{"formula": "HfSi2O6", "sg": "C222", "xc": "PBE", "ΔEf [eV/atom]": -3.0}
{"formula": "TaLiSe3", "sg": "R-3c", "xc": "revTPSS", "remark": "doubtful: it includes the strain energy of another functional's geometry", "ΔEf [eV/atom]": -0.7}
{"formula": "SnInLa4Ge4", "sg": "P4/m", "xc": "AM05", "remark": "doubtful: it includes the strain energy of another functional's geometry", "ΔEf [eV/atom]": -0.8}
{"formula": "Ti5TaC4Si2", "sg": "P-3m1", "xc": "LDA", "ΔEf [eV/atom]": -0.9}
{"formula": "In8N7As", "sg": "Cm", "xc": "PET-MAD-S 1.6 (machine-learned potential)", "ΔEf [eV/atom]": -0.1}
{"formula": "ZnCaAsI", "sg": "Pmm2", "xc": "WC", "ΔEf [eV/atom]": -0.8}
{"formula": "AlGa2In3As6", "sg": "C2", "xc": "r²SCAN+D3(BJ)", "ΔEf [eV/atom]": -0.4}
{"formula": "CuAgLa2Sb4", "sg": "P-4m2", "xc": "PBEsol", "ΔEf [eV/atom]": -0.7}
{"formula": "TaV2Si3C6", "sg": "P3m1", "xc": "PBEsol", "ΔEf [eV/atom]": 0.0}
{"formula": "InGa5Al2Te8", "sg": "P3m1", "xc": "LDA", "remark": "doubtful: it includes the strain energy of another functional's geometry", "ΔEf [eV/atom]": -0.3}
{"formula": "In4TeSe2S", "sg": "R3m", "xc": "LDA", "remark": "doubtful: it includes the strain energy of another functional's geometry", "ΔEf [eV/atom]": -0.5}
{"formula": "ordered InSe0.75S0.25", "sg": "P3m1", "xc": "MACE-MPA-0+D3(BJ) (machine-learned potential)", "ΔEf [eV/atom]": -0.5}
{"formula": "Sn2Pb2S2TeSe", "sg": "Pmm2", "xc": "PBEsol", "remark": "doubtful: it includes the strain energy of another functional's geometry", "ΔEf [eV/atom]": -0.4}
{"formula": "ZnHgSnTe3", "sg": "P3m1", "xc": "PBE+D3", "remark": "doubtful: it includes the strain energy of another functional's geometry", "ΔEf [eV/atom]": -0.1}
{"formula": "SnAl9V3", "sg": "P63/mmc", "xc": "PBE", "ΔEf [eV/atom]": 0.0}
{"formula": "Mg2SiO4", "sg": "P-3m1", "experiment": "Mg2SiO4 (Pnma): formation enthalpy = -2179.4 kJ/mol (298 K)", "xc": "TPSS", "remark": "doubtful: it includes the strain energy of another functional's geometry", "ΔEf [eV/atom]": -2.9}
{"formula": "Al2Ni9Tb", "sg": "I41/amd", "xc": "PBE", "ΔEf [eV/atom]": -0.4}
{"formula": "ordered Al0.5Ga0.5N", "sg": "P3m1", "xc": "SCAN", "remark": "doubtful: it includes the strain energy of another functional's geometry", "ΔEf [eV/atom]": -1.1}
{"formula": "PbCdPt", "sg": "P-42m", "xc": "SevenNet-l3i5 (machine-learned potential)", "ΔEf [eV/atom]": -0.2}
{"formula": "2H-GaCuO2", "sg": "P63/mmc", "xc": "PW91", "ΔEf [eV/atom]": -1.3}
{"formula": "V2TaNbSi4", "sg": "Pmmm", "xc": "r²SCAN", "remark": "doubtful: it includes the strain energy of another functional's geometry", "ΔEf [eV/atom]": -0.3}
{"formula": "SnPbI4", "case": "2D form", "xc": "PBE", "ΔEf [eV/atom]": -0.7}
{"formula": "Zn2HfBa", "sg": "P4/mmm", "xc": "PBE", "ΔEf [eV/atom]": 0.0}
{"formula": "ordered InP0.5As0.5", "sg": "I-42d", "xc": "PBE", "ΔEf [eV/atom]": -0.2}